First-principles data

Calculations on cubic Y<sub>2</sub>CuIn (space group #225) with r2SCAN yield a L* (CIELAB colour) of 74, a CIELAB a* of 1, a CIELAB b* of 0.00 and a chroma (C*<sub>ab</sub>) of 1.

Calculations on tetragonal W<sub>5</sub>RuIr<sub>4</sub> (space group #123) with r2SCAN yield a L* (CIELAB colour) of 80, a CIELAB a* of 0.00, a CIELAB b* of -3 and a chroma (C*<sub>ab</sub>) of 3.

Calculations on rhombohedral Sc<sub>4</sub>AgAu<sub>2</sub>Ga (space group #166) with r2SCAN yield a L* (CIELAB colour) of 69, a CIELAB a* of 3, a CIELAB b* of -2 and a chroma (C*<sub>ab</sub>) of 4.

Calculations on tetragonal ScCoNi<sub>2</sub>C (space group #123) with r2SCAN yield a L* (CIELAB colour) of 72, a CIELAB a* of 1, a CIELAB b* of 2 and a chroma (C*<sub>ab</sub>) of 2.

Calculations on tetragonal W<sub>4</sub>Mo<sub>3</sub> (space group #139) with r2SCAN yield a L* (CIELAB colour) of 80, a CIELAB a* of 0.00, a CIELAB b* of 2 and a chroma (C*<sub>ab</sub>) of 2.

Calculations on tetragonal Ag<sub>2</sub>Pd<sub>14</sub>Te<sub>9</sub> (space group #87) with r2SCAN yield a L* (CIELAB colour) of 80, a CIELAB a* of 1, a CIELAB b* of 9 and a chroma (C*<sub>ab</sub>) of 9.

Calculations on WC-type zirconium monosulfide with r2SCAN yield a L* (CIELAB colour) of 75, a CIELAB a* of 2, a CIELAB b* of 2 and a chroma (C*<sub>ab</sub>) of 2.

With r2SCAN, we obtain for tetragonal Rh<sub>4</sub>Pt<sub>4</sub>Sn (space group #139) a L* (CIELAB colour) of 87, a CIELAB a* of -1, a CIELAB b* of 3 and a chroma (C*<sub>ab</sub>) of 3.

Calculations on trigonal Y<sub>2</sub>H<sub>2</sub>S (space group #164) with r2SCAN yield a L* (CIELAB colour) of 69, a CIELAB a* of 3, a CIELAB b* of -2 and a chroma (C*<sub>ab</sub>) of 3.

With r2SCAN, we obtain for monoclinic Sr<sub>2</sub>CaGe<sub>2</sub>N<sub>2</sub> (space group #11) a L* (CIELAB colour) of 62, a CIELAB a* of -8, a CIELAB b* of -2 and a chroma (C*<sub>ab</sub>) of 8.

With r2SCAN, we obtain for tetragonal Nb<sub>2</sub>Co (space group #140) a L* (CIELAB colour) of 83, a CIELAB a* of 3, a CIELAB b* of 2 and a chroma (C*<sub>ab</sub>) of 3.

Calculations on tetragonal Mg<sub>3</sub>ZrPd<sub>4</sub> (space group #123) with r2SCAN yield a L* (CIELAB colour) of 81, a CIELAB a* of 2, a CIELAB b* of 6 and a chroma (C*<sub>ab</sub>) of 7.

Calculations on tetragonal Sr<sub>2</sub>Pt<sub>4</sub>Ga<sub>3</sub>Ge (space group #115) with r2SCAN yield a L* (CIELAB colour) of 84, a CIELAB a* of -2, a CIELAB b* of 9 and a chroma (C*<sub>ab</sub>) of 9.

With r2SCAN, we obtain for orthorhombic LaZn<sub>2</sub>Ga (space group #38) a L* (CIELAB colour) of 84, a CIELAB a* of -1, a CIELAB b* of 1 and a chroma (C*<sub>ab</sub>) of 1.

Calculations on orthorhombic In<sub>7</sub>Ga<sub>5</sub> (space group #25) with r2SCAN yield a L* (CIELAB colour) of 96, a CIELAB a* of 0.00, a CIELAB b* of 0.00 and a chroma (C*<sub>ab</sub>) of 0.00.

With r2SCAN, we obtain for orthorhombic Sc<sub>2</sub>Au<sub>8</sub>Ga (space group #71) a L* (CIELAB colour) of 83, a CIELAB a* of 0.00, a CIELAB b* of 8 and a chroma (C*<sub>ab</sub>) of 8.

With r2SCAN, we obtain for orthorhombic Sc<sub>2</sub>GeP (space group #63) a L* (CIELAB colour) of 72, a CIELAB a* of -3, a CIELAB b* of 1 and a chroma (C*<sub>ab</sub>) of 3.

With r2SCAN, we obtain for tetragonal Ti<sub>3</sub>Cu<sub>4</sub> (space group #139) a L* (CIELAB colour) of 80, a CIELAB a* of -3, a CIELAB b* of 8 and a chroma (C*<sub>ab</sub>) of 9.

Calculations on tetragonal Sc<sub>5</sub>ZrAu<sub>4</sub> (space group #123) with r2SCAN yield a L* (CIELAB colour) of 73, a CIELAB a* of 2, a CIELAB b* of 11 and a chroma (C*<sub>ab</sub>) of 11.

Calculations on orthorhombic As<sub>3</sub>P (space group #25) with r2SCAN yield a L* (CIELAB colour) of 80, a CIELAB a* of -1, a CIELAB b* of -2 and a chroma (C*<sub>ab</sub>) of 2.

With r2SCAN, we obtain for monoclinic Sr<sub>2</sub>GaAl<sub>2</sub> (space group #12) a L* (CIELAB colour) of 73, a CIELAB a* of 4, a CIELAB b* of 1 and a chroma (C*<sub>ab</sub>) of 4.

With r2SCAN, we obtain for MgPd4 (space group I4/m) a L* (CIELAB colour) of 82, a CIELAB a* of 1, a CIELAB b* of 5 and a chroma (C*<sub>ab</sub>) of 5.

Calculations on tetragonal CaScAs (space group #139) with r2SCAN yield a L* (CIELAB colour) of 58, a CIELAB a* of 1, a CIELAB b* of -14 and a chroma (C*<sub>ab</sub>) of 14.

Calculations on Ta2V4W5 (space group P-1) with r2SCAN yield a L* (CIELAB colour) of 79, a CIELAB a* of 0.00, a CIELAB b* of 2 and a chroma (C*<sub>ab</sub>) of 2.